Computed values

We ran PBE0-D3(BJ)//ωB97X-D3(BJ) on the gas-phase dissociative ionization e⁻ + Hf(MeCp) → Hf + MeCp⁺ + 2 e⁻ (remark: not checked against measurements; an atom's spin-orbit lowering may be too small; a ground state's spin is unsure) and found that its thermochemical reaction threshold ΔE(0 K) is 12.11 eV.
When Fe_Si in zincblende Si₀.₅Ge₀.₅ (an ordered alloy, net spin 4 μB at charge 0 and 5 μB at charge -1) is calculated with HISS (remark: the spin is unsure; such barriers missed their lab check, and real ones can be far lower), the Marcus barrier for hole capture in charge state -1 is 0.15 eV.